At the r2SCAN+rVV10 level, the band of the bend of CH bonded to two C and Hf (the 4th highest in wavenumber of 5 such; 2 modes per cell) at the reacting site before the step O-Hf(C5H5)(OH)2* + H2O → O-Hf(OH)3* + CpH (earlier: HfCp(NMe2)3 binds at O-H and loses NMe2 as HNMe2, then H2O replaces the grafted group's NMe2 with OH, releasing HNMe2 (twice)) on α-cristobalite SiO$_{2}$(101) surface with 4.9 single silanol groups per nm² (A$_{cell}$ = 1.6 nm²) (remark: such values missed their lab check in r2SCAN+rVV10) shows a harmonic vibrational frequency of the band's lowest mode of 907 cm-1 and a highest harmonic frequency in the band of 921 cm-1.